Calculated properties

Ba4MgIr3O12 (space group R-3m)
functional: r2SCAN
asymptotic Curie temperature: -82 K

Ir4Ba3Ge16 (space group I4/mmm)
functional: r2SCAN
yellowness (b*): 0.00

VIrAgO6 (space group P-31c), 193Ir Mössbauer spectrum
functional: r2SCAN
quadrupole splitting (QS) at the Ir site: 1.30 mm/s
principal component of the electric field gradient at the iridium site: 8.43 ×10²¹ V/m²
ηQ(Ir): 0.04

BaSb2O6 (space group P-31m), Mo on Sb's site
functional: r2SCAN with HSE06 band edges
(0/−) charge transition level above the VBM: 4.59 eV
(0/−) charge transition level below the CBM: 0.23 eV

Ir4Y5Si10 (space group P4/mbm), 193Ir Mössbauer spectrum
functional: r2SCAN
quadrupole splitting (QS) at the Ir site: -1.29 mm/s
principal component of the electric field gradient at the iridium site: -7.97 ×10²¹ V/m²
ηQ(Ir): 0.57

Ir2WNb (space group P4/mmm)
functional: r2SCAN
principal component of the electric field gradient at the iridium site: 1.31 ×10²¹ V/m²
ηQ(Ir): 0.18
magnitude of the Ir quadrupole coupling constant: 25.8 MHz
highest NQR transition frequency for Ir: 13.0 MHz

Ir2FeMo (space group I4/mmm)
functional: r2SCAN with spin–orbit coupling
magnetic anisotropy constant K: -0.43 MJ/m³
anisotropy energy E_ani: -0.15 meV per magnetic atom

MnMoTi2 (space group P4/mmm)
functional: r2SCAN with spin–orbit coupling
μ_orb of Ti (spins ∥ c): -0.014 μ_B
μ_orb of Mn (spins ∥ c): 0.010 μ_B
Ti orbital moment for magnetization along the a axis: -0.013 μ_B
Mn orbital moment for magnetization along the a axis: 0.006 μ_B

InScS3 (space group P21/m)
functional: r2SCAN with spin–orbit coupling
Seebeck coefficient at zero doping and T = 900 K: -100 μV/K

IrNi4V (space group C2/m), 193Ir Mössbauer spectrum
functional: r2SCAN
quadrupole splitting (QS) at the Ir site: 1.40 mm/s
principal component of the electric field gradient at the iridium site: 8.59 ×10²¹ V/m²
ηQ(Ir): 0.59

Mn2PrBaO6 (space group P4/mmm)
functional: r2SCAN
Curie temperature (Tc) without the contribution of 4f moments: 343 K
MFA critical temperature neglecting the 4f magnetic moments: 411 K
paramagnetic Curie temperature θp with 4f moments omitted: 411 K
magnon bandwidth: 101 meV
stiffness constant D in the magnon dispersion E = Dq²: 348 meV Å²
exchange stiffness constant: 8.2 pJ/m

Au2RhMn (space group P4/mmm)
functional: r2SCAN with spin–orbit coupling
μ_orb of Mn (spins ∥ c): 0.017 μ_B
μ_orb of Rh (spins ∥ c): -0.004 μ_B
Mn orbital moment for magnetization along the a axis: 0.009 μ_B

Hg2GeSiAs4 (space group I-4)
functional: HSE06 with spin–orbit coupling
intrinsic carrier concentration ni at T = 300 K: 5e+16 cm^-3
intrinsic carrier concentration ni at T = 600 K: 5.6e+17 cm^-3
intrinsic carrier concentration ni at T = 900 K: 2e+18 cm^-3

RhCr2Ag2S6 (space group C2/m)
functional: r2SCAN with spin–orbit coupling
m_orb(Cr) for M ∥ [−0.23 0 1]: -0.025 μ_B
m_orb(Rh) for M ∥ [−0.23 0 1]: 0.009 μ_B

AuPt3Sr4 (space group Pmm2), 197Au Mössbauer spectrum
functional: r2SCAN
quadrupole splitting (QS) at the Au site: 2.26 mm/s
principal component of the electric field gradient at the gold site: 20.7 ×10²¹ V/m²
ηQ(Au): 0.39

TiMnCo2Rh2Al2 (space group P-4m2)
functional: r2SCAN with spin–orbit coupling
μ_orb of Mn (spins ∥ c): 0.019 μ_B
μ_orb of Co (spins ∥ c): 0.027 μ_B
Mn orbital moment for magnetization along the a axis: 0.020 μ_B